| Compound | Space group | Method | Result | experimental value |
|---|---|---|---|---|
| NbFeSb half-Heusler | - | DFT-PBE | spin moment of Nb 0.00 μB; spin moment of Fe 0.00 μB | - |
| BaMgF4 | Cmc2_1, orthorhombic | r²SCAN0, Reuss's bound, as under hydrostatic pressure | bulk modulus 59 GPa | bulk modulus 60.65 GPa (orthorhombic, 293 K, adiabatic, Hill average of measured single-crystal constants, ultrasonic pulse) |